DFT results

* amorphous indium zinc oxide with an atomic In:Zn ratio of 1:2, O atom (bonded to 1 In and 3 Zn at 1.94 to 2.12 Å) (the 2nd highest in coupling of 3 such), defect-free, quenched sample 1: LAK on r²SCAN geometries (remark: such values missed their lab check; a learned potential made the glass; the sign means little, as η is near 1) ¹⁷O NMR quadrupolar coupling parameter C_Q 1.68 MHz
* uncovered (111) face of CoSi2 with a terminal silicon–cobalt–silicon trilayer, surface Si atom (bonded to 4 Co and 2 Si, and to Ta of the adsorbate; 1.5 Å below the adsorbate-free surface's top heavy atom) beside reacted TaCl5 (split into Cl3Ta (on Co and Si), Cl (on Si) and Cl (on Co and Si)), coverage 0.91 per nm²: r²SCAN ΔSCF on r²SCAN+rVV10 geometries (remark: its lab check passed, but had no case like this; other products may be lower) Si 2p3/2 BE (vs. E_F, one-point calibration to experiment) 99.29 eV, ΔBE(Si 2p3/2) vs. the substrate peak -0.10 eV, Si 2p3/2 initial-state shift vs. the substrate line -0.09 eV, final-state term of ΔE_B(Si 2p3/2) relative to the substrate peak -0.01 eV